Computed values

Formula	Symmetry	System	measured	Functional	Remark	Result
ScZrSb2	P4/mmm	-	-	r²SCAN+rVV10	-	net magnetic moment μ 0.00 μB per atom
BeTiGe3O9	C2/m	-	-	DFT-HSE06	-	ΔHf -2.16 eV atom⁻¹
YMg3Al5C6	Cm	-	-	r²SCANh	-	net magnetic moment μ 0.00 μB per atom
Zr3BSe2	P6_3/mmc	-	-	DFT-r2SCAN	-	V/N 18.4 Å3/atom
ZrTeSe2	P2_1/c	-	-	HSE06 with spin-orbit coupling where it matters, at 300 K	-	valence-band DOS effective mass md* from HSE06 1.21 m_e; HSE06 electron DOS mass 2.00 m_e
FeAsSe	P21/c	-	-	DFT-r2SCAN	-	modulus of rigidity 112 GPa; E-modulus 263 GPa
LiZrCoSi	F-43m	-	-	DFT-r2SCAN	-	ΔHf -0.55 eV atom⁻¹
Sr3Hg2H4	I4/mmm	-	-	r²SCAN, from the optical spectrum	-	Drude plasma frequency 3.22 eV
VS(10-12) slab	P6_3/mmc	-	-	DFT-r2SCAN	-	specific surface energy 1.23 J m-2
SrLaBi2S4F2	P4mm	-	-	DFT-r2SCAN	-	net magnetic moment μ 0.00 μB per atom
BeZrSe	P-3m1	-	-	DFT-PBEsol	-	net magnetic moment μ 0.00 μB per atom
Bi2MgCo2O8	C2/m	-	-	r²SCAN+U	-	modulus of rigidity 42 GPa; E-modulus 113 GPa
Ba2AuAs	R-3m	-	-	r²SCAN+rVV10	-	calculated density 6.15 g cm⁻³; energy relative to competing phases 95 meV atom⁻¹; cohesive energy Ec 3.89 eV atom⁻¹
Sr3SiO	Pnma	-	-	DFT-r2SCAN	without LO-TO splitting	highest optical phonon frequency at Γ 366 cm^-1
CdSb2	I4_122	temperature: 300, bands: hse06, doping: 19	-	r²SCAN's bands fitted to HSE06's (with spin-orbit coupling)	-	bandgap of the input band structure (HSE06 with spin-orbit coupling, negative if the bands overlap) 0.34 eV
La3Pd2O6	I4/mmm	-	-	DFT-r2SCAN	-	modulus of rigidity 47 GPa; E-modulus 127 GPa
Cd4SbP3	Pc	(001) surface	-	DFT-r2SCAN	-	specific surface energy 0.52 J m-2
NaCl-type LaTe	-	-	-	r²SCAN+rVV10	-	modulus of rigidity 24 GPa; E-modulus 64 GPa
AcMg2Si2	P4/mmm	-	-	DFT-r2SCAN	-	V/N 23.0 Å3/atom
Co3BeSi4	R3m	-	-	DFT-r2SCAN	-	V/N 11.5 Å3/atom
cubic quadruple perovskite CdMn7O12	-	-	-	r²SCAN+U	-	volumetric specific heat at 298 K from r2SCAN+U harmonic phonons 3.25 MJ/(m³·K)
MnF2	Fm-3m	-	MnF2 (P42/mnm): formation enthalpy = -190 kcal/mol (298 K)	DFT-r2SCAN	-	ΔHf -2.86 eV atom⁻¹
La6IrO12	R-3	-	-	Boltzmann equation in r²SCAN	without scattering by spins	ratio of maximum to minimum directional lattice thermal conductivity at 300 K from the Boltzmann transport equation with the r2SCAN functional 1.26; worst-direction phonon thermal conductivity kph at 300 K (Boltzmann transport, r2SCAN) 3.71 W/m-K; average κL (r2SCAN, 300 K) 4 W/m-K
BaAg2GeS4	I-42m	-	-	r²SCAN, without spin-orbit coupling, over all directions	-	effective mass of electrons 0.24 m_e
Sc2AsS	I4_1/amd	-	-	DFT-r2SCAN	-	calculated density 4.27 g cm⁻³; energy relative to competing phases 0 meV atom⁻¹; cohesive energy Ec 5.34 eV atom⁻¹; D(EF) 0.38 per eV per atom
ZnSi2S	R3m	-	-	DFT-r2SCAN	-	high-frequency dielectric constant ε∞ (r2SCAN) 8.86
half-Heusler TaFeSb(110) slab	-	non-spin-polarized	-	DFT-r2SCAN	-	vacuum work function 4.18 eV
pyrite-type RuTe2	-	temperature: 600, bands: hse06, doping: 21	-	Boltzmann transport with scattering in proportion to the density of states (r²SCAN's bands fitted to HSE06's, with spin-orbit coupling)	-	p-type Seebeck coefficient S (p = 10²¹ cm⁻³, T = 600 K, τ⁻¹ ∝ DOS) 97 μV K⁻¹
Fe3CoSi4	P3	double counting: fixed, bands: r2scan, kelvin: 600	-	r²SCAN+DMFT at 600 K with a fixed double counting	-	change in resistivity ρ on lowering the assumed scattering rate from Γ to Γ/10 27 %; electronic thermal conductivity κe in the paramagnetic state at 600 K from DMFT 3.6 W/m-K
MgAl3NOF12	Cm	-	-	r²SCAN+rVV10	-	modulus of rigidity 47 GPa; E-modulus 115 GPa
double perovskite Sr2AlTaO6	Fm-3m	temperature: 300, grain: 20	-	Boltzmann equation in the hybrid HSE06	-	orientationally averaged κph at T = 300 K from the BTE with HSE06 force constants 8.41 W/m-K; phonon thermal conductivity κph in the direction where it is lowest, from the Boltzmann equation with HSE06 at 300 K 8.41 W/m-K; anisotropy factor κ_lat(max)/κ_lat(min) at T = 300 K from the BTE with the HSE06 hybrid functional 1.00; mean ratio of phonon linewidth to phonon frequency at 300 K from the Boltzmann equation with HSE06 force constants 2.01 %; ratio of coherences' conductivity κC to total lattice thermal conductivity at 300 K (Boltzmann equation, HSE06) 8.03 %; isotropically averaged κph for 20 nm grains at 300 K at the HSE06 level 5.5 W/m-K
Ti6SiC4	Cmcm	-	-	r²SCAN, for the best-conducting or the mean polarisation	above a zero of ε1 at 1.02 eV that is too damped to count	lowest plasmon energy for the electric field along the most conductive direction or averaged over directions 20.95 eV